Calculated properties

Task: estimate the LAK on r2SCAN geometries result for carbon-doped c-BN (F-43m) (C on 6.25% of B sites, 5.3×10²¹ C atoms per cm³) (non-SOC calculation, ordered array of charge-neutral dopants, undoped r2SCAN cell parameters, dopant point group 3m) (remark: not checked against measurements; the valence band edge is ill-defined).
Answer: theoretical mean energy of the majority-spin C p level in the gap above the valence band edge 3.55 eV, theoretical onset of the majority-spin C p-derived gap state above the VBM 3.14 eV, theoretical top of the majority-spin C p impurity band in the band gap, measured from the valence band maximum 3.75 eV, electron occupancy of the spin-up (majority) C p level in the gap 100 % and C site projection of the spin-majority C p-derived gap state 46 %

Q: What does TASK on r2SCAN geometries give for AlN (P63mc) with C on 1.39% of the Al sites (6.7×10²⁰ cm⁻³) (periodic array of neutral dopants, at the undoped r2SCAN lattice, site symmetry m, no spin-orbit coupling) (remark: not checked against measurements; another form is close in energy, and other methods may prefer it)?
A: The theoretical mean energy of the majority-spin C p level in the gap above the valence band edge is 2.99 eV, the theoretical onset of the majority-spin C p-derived gap state above the VBM is 2.98 eV, the theoretical top of the majority-spin C p impurity band in the band gap, measured from the valence band maximum is 3.00 eV, the electron occupancy of the spin-up (majority) C p level in the gap is 100 % and the C site projection of the spin-majority C p-derived gap state is 52 %.